| Crystal | Space group | System | Method | Remark | EA [eV] | experiment |
|---|---|---|---|---|---|---|
| SSeW | #160 | sheet, N = 2 layers | LDA | doubtful | 4.81 | - |
| BiLiSeTe | #31 | (100) slab, 6.7 Å thick film | rev-vdW-DF2 | - | 4.41 | - |
| hexagonal trisodium phosphide | #194 | (0001) slab, 17.5 Å thick film | PBE | - | 2.21 | - |
| low cristobalite (silicon(IV) oxide) | - | (001) slab, 12.4 Å thick film | HSE06@PBE | - | 3.93 | SiO2 (amorphous): electron affinity 0.9 eV (298 K) |
| rubidium tetrachlorocadmate | #139 | (100) slab, 7.8 Å thick film | PBEsol | - | 2.90 | - |
| cubic diamond (carbon) | - | (111) slab, H-passivated thin film, t = 8.2 Å | HSE06@PBE | - | 0.69 | - |
| Hf3S5Se | - | sheet | PBEsol | - | 5.84 | - |
| SiSn | Pmma | (001) surface, 6.1 Å film, hydrogen-capped | r2SCAN | - | 3.95 | - |
| Al2AsGaP2 | #44 | (010) slab, 7.8 Å thick film | PBEsol | - | 4.37 | - |
| zinc-blende CdS | F-43m | (110) surface, 6.2 Å film | WC | - | 4.12 | CdS (P63mc): electron affinity 4.5 eV (n-type) |
| ordered Sc0.5In0.25Al0.25N | #12 | (010) slab, 6.4 Å thick film | PBE | - | 3.45 | - |
| AlGaO3 | #148 | (11-20) slab, 9.9 Å thick film | PBEsol | - | 4.99 | - |